We ran r2SCAN on Ti4Cu3Ag3 (Amm2) (remark: not the ground state; doubtful: the cell and its end members may not have kept one structure) and found that its ΔE_mix vs. I4/mmm Ti2Cu3 and I4/mmm Ti2Ag3 is 59.49 meV/atom.